formula	case	theory	remark	result
aqueous Ge(OGeH<sub>3</sub>)(OH)<sub>2</sub>-OGeH<sub>3</sub> + H<sub>2</sub>O<sub>2</sub> reaction (Ge–O cleaved, etchant O–O bond preserved, GeO<sub>2</sub> cluster model)	3 additional explicit H₂O, etchant at 1 mol L⁻¹, associative reaction path	ωB97M-V/C-PCM//B3LYP-D4	this method missed its lab check	overall free-energy barrier ΔG‡ (25 °C, largest climb from the reactants or any earlier minimum) 57.5 kJ mol⁻¹; log10 of the per-bond transition state theory rate in s⁻¹ at 25 °C in 1 M etchant 2.7
HCl-induced splitting of TaO(OH)<sub>2</sub>-OTaO(OH)<sub>2</sub> (Ta<sub>2</sub>O<sub>5</sub> model cluster) at its Ta–O bond under aqueous conditions	reactants plus 3 explicit H2O, preformed etchant complex conc. 1 M, incoming group attaches to the metal first	r2SCAN-D4/SMD//B3LYP-D4	this method missed its lab check; rough, as its top isn't a saddle; the metal has fewer neighbors than in many solids, so may react far more easily than its film; the metal may hold too few waters; ωB97M-V's barriers on metals are below measured ones; forms with a further bridge, which can be much lower, were left out	activation free energy at 25 °C (largest rise from the reactants or any earlier minimum, on or off the pathway) 61.4 kJ mol⁻¹; per-bond log10 TST rate (rate in s⁻¹) for 1 M preassociated etchant at T = 25 °C 2.0
the aqueous cleavage of the B-N bond of B(NH2)2-NHB(NH2)2 (a cluster model of boron nitride) by OH⁻	3 further explicit waters, etchant at 1 mol/L, associative path	ωB97M-V/SMD//B3LYP-D4	this method missed its lab check	overall free-energy barrier ΔG‡ (25 °C, largest climb from the reactants or any earlier minimum) 97.1 kJ mol⁻¹; log10 of the per-bond transition state theory rate in s⁻¹ at 25 °C in 1 M etchant -4.2; common logarithm of the per-bond second-order rate constant k<sub>2</sub> in L mol⁻¹ s⁻¹ (Eyring theory, 25 °C, infinite dilution) -4.2
Si-O bond cleavage in Si(OH)<sub>3</sub>-OH by H<sub>3</sub>PO<sub>4</sub> in aqueous solution	+1 explicit H2O, [etchant] = 1 M, associative route	ωB97M-V/C-PCM//B3LYP-D4	this method missed its lab check	overall free-energy barrier ΔG‡ (25 °C, largest climb from the reactants or any earlier minimum) 55.6 kJ mol⁻¹; log10 of the per-bond transition state theory rate in s⁻¹ at 25 °C in 1 M etchant 3.0
the aqueous cleavage of the Ge-O bond of GeF3-OSi(OH)3 (a cluster model of a silicate of Ge) by HF with H3O⁺	3 further explicit waters, etchant at 1 mol/L, its parts already together, a second alternative to the lowest path found, associative path	PBE0-D3(BJ)/SMD//B3LYP-D4	this method missed its lab check; rough, as a constrained structure stands in for a saddle	overall free-energy barrier ΔG‡ (25 °C, largest climb from the reactants or any earlier minimum) 32.9 kJ mol⁻¹
hydrolytic cleavage of the germanium–silicon bond of the SiGe model compound GeH(SiH<sub>3</sub>)(OH)-SiH<sub>3</sub> facilitated by aqueous H<sub>3</sub>PO<sub>4</sub>	dissociative (D) path, alternative to the lowest located, +3 explicit H2O, 1 M etchant	LC-ωPBE-D3(BJ)/SMD//B3LYP-D4	this method missed its lab check; ωB97M-V's barriers for Ge and SiGe are far above those from measured etch rates	overall free-energy barrier ΔG‡ (25 °C, largest climb from the reactants or any earlier minimum) 191.5 kJ mol⁻¹
the aqueous oxidation of the Ga-As bond of Ga(OH)2(H2O)-AsH2 (a cluster model of GaAs) by H2O2	1 further explicit water, etchant at 1 mol/L, a second alternative to the lowest path found, multistep oxidation	LC-ωPBE-D3(BJ)/SMD//B3LYP-D4	this method missed its lab check; the metal has fewer neighbors than in many solids, so may react far more easily than its film; the metal may hold too few waters; ωB97M-V's barriers on metals are below measured ones	overall free-energy barrier ΔG‡ (25 °C, largest climb from the reactants or any earlier minimum) 136.5 kJ mol⁻¹
the aqueous cleavage of the Si-N bond of Si(OH)3-NHSi(NH2)3 (a cluster model of silicon nitride) by water	3 further explicit waters, in pure water, an alternative to the lowest path found, associative path	ωB97M-V/SMD//B3LYP-D4	this method missed its lab check; ωB97M-V's Si-N barriers are far below those from measured etch rates	overall free-energy barrier ΔG‡ (25 °C, largest climb from the reactants or any earlier minimum) 83.2 kJ mol⁻¹
the aqueous cleavage of the Si-O bond of Si(C6H5)(OH)2-OSiH3 (a cluster model of a low-k film or a silane's monolayer) by water	3 further explicit waters, in pure water, an alternative to the lowest path found, associative path	ωB97M-V/SMD//B3LYP-D4	this method missed its lab check	overall free-energy barrier ΔG‡ (25 °C, largest climb from the reactants or any earlier minimum) 89.2 kJ mol⁻¹
aqueous cleavage of the Zn-O bond of Zn(OH)(H2O)2-OZn(OH)(H2O)2 (a cluster model of an oxide of In, Ga, Zn or Sn, such as IGZO or ITO) by acid hydrolysis with H3O⁺	explicit solvation by 3 extra waters, 1 molar etchant, hydrolytic mechanism	ωB97M-V/C-PCM//B3LYP-D4	this method missed its lab check; the metal has fewer neighbors than in many solids, so may react far more easily than its film; the metal may hold too few waters; ωB97M-V's barriers on metals are below measured ones; forms with a further bridge, which can be much lower, were left out	overall free-energy barrier ΔG‡ (25 °C, largest climb from the reactants or any earlier minimum) 33.4 kJ mol⁻¹; log10 of the per-bond transition state theory rate in s⁻¹ at 25 °C in 1 M etchant 6.9
hydrolysis of the Si–Si bond in the SiGe cluster model Si(OH)<sub>3</sub>-Si(SiH<sub>3</sub>)(GeH<sub>3</sub>)<sub>2</sub> in aqueous solution	3 additional explicit water molecules, pure water, associative mechanism	LC-ωPBE-D3(BJ)/SMD//B3LYP-D4	this method missed its lab check	overall free-energy barrier ΔG‡ (25 °C, largest climb from the reactants or any earlier minimum) 95.4 kJ mol⁻¹; log10 of the reaction rate per bond in 1/s from the Eyring equation for pure water at 25 °C -3.9
solution-phase hydrolysis, assisted by acetic acid, of the Si-N bond of Si(OH)<sub>3</sub>-N(SiH<sub>3</sub>)<sub>2</sub> as a cluster model of silicon nitride	3 additional explicit H₂O, etchant at 1 mol L⁻¹, associative reaction path	ωB97M-V/C-PCM//B3LYP-D4	this method missed its lab check; ωB97M-V's Si-N barriers are far below those from measured etch rates	overall free-energy barrier ΔG‡ (25 °C, largest climb from the reactants or any earlier minimum) 82.9 kJ mol⁻¹; log10 of the per-bond transition state theory rate in s⁻¹ at 25 °C in 1 M etchant -1.7
the aqueous oxidation of the Si-Sn bond of SiH3-SnH3 (a cluster model of SiGeSn) by HO2⁻	3 further explicit waters, etchant at 1 mol/L, multistep oxidation	PBE0-D3(BJ)/SMD//B3LYP-D4	this method missed its lab check	overall free-energy barrier ΔG‡ (25 °C, largest climb from the reactants or any earlier minimum) 32.9 kJ mol⁻¹; log10 of the per-bond transition state theory rate in s⁻¹ at 25 °C in 1 M etchant 7.0
H<sub>3</sub>O⁺-mediated Si–O bond hydrolysis in Si(OH)<sub>2</sub>F–OSi(OH)<sub>3</sub> (SiO<sub>2</sub> cluster model) in aqueous solution	4 additional explicit H₂O, etchant at 1 mol L⁻¹, associative reaction path	ωB97M-V/C-PCM//B3LYP-D4	this method missed its lab check; probably too high, as the hydronium must stay beside the bond	overall free-energy barrier ΔG‡ (25 °C, largest climb from the reactants or any earlier minimum) 76.1 kJ mol⁻¹; log10 of the per-bond transition state theory rate in s⁻¹ at 25 °C in 1 M etchant -0.5
cleavage of the Al–As bond by HBr in water for the AlCl2(H2O)-AsH2 cluster model of AlAs	3 further explicit waters, etchant at 1 mol/L, its parts already together, an alternative to the lowest path found, a path on which the metal first binds the new group	PBE0-D3(BJ)/SMD//B3LYP-D4	this method missed its lab check; the metal has fewer neighbors than in many solids, so may react far more easily than its film; the metal may hold too few waters; ωB97M-V's barriers on metals are below measured ones	overall free-energy barrier ΔG‡ (25 °C, largest climb from the reactants or any earlier minimum) 46.2 kJ mol⁻¹
Si–Ge bond oxidation by aqueous H<sub>2</sub>O<sub>2</sub>/NH<sub>3</sub> in the SiH<sub>3</sub>-GeH<sub>3</sub> cluster model of SiGe	stepwise oxidation mechanism, with 3 additional explicit waters, etchant as a preformed complex at 1 M	ωB97M-V/C-PCM//B3LYP-D4	this method missed its lab check; ωB97M-V's barriers for Ge and SiGe are far above those from measured etch rates	overall free-energy barrier ΔG‡ (25 °C, largest climb from the reactants or any earlier minimum) 83.7 kJ mol⁻¹; per-bond log10 TST rate (rate in s⁻¹) for 1 M preassociated etchant at T = 25 °C -1.9
Si(OH)<sub>2</sub>F–OSi(OH)<sub>3</sub> + H2O (aqueous Si–O cleavage, SiO<sub>2</sub> cluster model)	neat H₂O, 2 added explicit H₂O, associative route other than the lowest-lying one located	r2SCAN-D4/SMD//B3LYP-D4	this method missed its lab check	overall free-energy barrier ΔG‡ (25 °C, largest climb from the reactants or any earlier minimum) 52.3 kJ mol⁻¹
nucleophilic cleavage of the Si–O bond in Si(OH)<sub>3</sub>-OH by aqueous F⁻	+1 explicit H2O, [etchant] = 1 M, associative route	ωB97M-V/C-PCM//B3LYP-D4	this method missed its lab check; with so few waters the barrier may be far off	overall free-energy barrier ΔG‡ (25 °C, largest climb from the reactants or any earlier minimum) 57.9 kJ mol⁻¹; log10 of the per-bond transition state theory rate in s⁻¹ at 25 °C in 1 M etchant 2.6
aqueous cleavage of the Si-Si bond of Si(OH)3-SiH2PH2 (a cluster model of phosphorus-doped silicon) by F⁻	3 additional explicit H₂O, etchant at 1 mol L⁻¹, associative reaction path	ωB97M-V/C-PCM//B3LYP-D4	this method missed its lab check	overall free-energy barrier ΔG‡ (25 °C, largest climb from the reactants or any earlier minimum) 33.3 kJ mol⁻¹; log10 of the per-bond transition state theory rate in s⁻¹ at 25 °C in 1 M etchant 7.0
silicon nitride wet-etch step in which water, aided by H<sub>3</sub>PO<sub>4</sub>, cleaves the Si-N bond of the model cluster SiF<sub>3</sub>-NHSi(NH<sub>2</sub>)<sub>3</sub> in aqueous solution	3 additional explicit H₂O, etchant at 1 mol L⁻¹, associative reaction path	LC-ωPBE-D3(BJ)/SMD//B3LYP-D4	this method missed its lab check; ωB97M-V's Si-N barriers are far below those from measured etch rates	overall free-energy barrier ΔG‡ (25 °C, largest climb from the reactants or any earlier minimum) 26.2 kJ mol⁻¹; log10 of the per-bond transition state theory rate in s⁻¹ at 25 °C in 1 M etchant 8.2
H<sub>3</sub>O⁺-mediated Mo–O bond hydrolysis in MoO<sub>2</sub>(OH)–OMoO<sub>2</sub>OH (MoO<sub>3</sub> cluster model) in aqueous solution	cluster-continuum, 1 added explicit waters, etchant at 1 M, hydrolysis path	PBE0-D3(BJ)/SMD//B3LYP-D4	this method missed its lab check; rough, as its top isn't a saddle; the metal has fewer neighbors than in many solids, so may react far more easily than its film; the metal may hold too few waters; with so few waters the barrier may be far off; ωB97M-V's barriers on metals are below measured ones; forms with a further bridge, which can be much lower, were left out	overall free-energy barrier ΔG‡ (25 °C, largest climb from the reactants or any earlier minimum) 56.1 kJ mol⁻¹; log10 of the per-bond transition state theory rate in s⁻¹ at 25 °C in 1 M etchant 3.0
OH⁻-induced splitting of MoO<sub>2</sub>(OH)-OMoO<sub>2</sub>OH (MoO<sub>3</sub> model cluster) at its Mo–O bond under aqueous conditions	explicit solvation by 6 extra waters, 1 molar etchant, hydrolytic mechanism	ωB97M-V/C-PCM//B3LYP-D4	this method missed its lab check; the metal has fewer neighbors than in many solids, so may react far more easily than its film; the metal may hold too few waters; ωB97M-V's barriers on metals are below measured ones; forms with a further bridge, which can be much lower, were left out	overall free-energy barrier ΔG‡ (25 °C, largest climb from the reactants or any earlier minimum) 52.2 kJ mol⁻¹; log10 of the per-bond transition state theory rate in s⁻¹ at 25 °C in 1 M etchant 3.7
breaking of the Si-P bond of Si(OH)<sub>3</sub>-PH<sub>2</sub> by H2O in water, with Si(OH)<sub>3</sub>-PH<sub>2</sub> as a cluster model of P-doped silicon	3 additional explicit water molecules, pure water, associative mechanism	r2SCAN-D4/SMD//B3LYP-D4	this method missed its lab check	overall free-energy barrier ΔG‡ (25 °C, largest climb from the reactants or any earlier minimum) 77.6 kJ mol⁻¹; log10 of the reaction rate per bond in 1/s from the Eyring equation for pure water at 25 °C -0.8
H<sub>3</sub>PO<sub>4</sub>-induced splitting of Si(OH)<sub>3</sub>-OSi(OH)<sub>3</sub> (SiO<sub>2</sub> model cluster) at its Si–O bond under aqueous conditions	no further explicit solvent waters, etchant at 1 M, associative alternative path, not the lowest located	ωB97M-V/C-PCM//B3LYP-D4	this method missed its lab check	overall free-energy barrier ΔG‡ (25 °C, largest climb from the reactants or any earlier minimum) 90.4 kJ mol⁻¹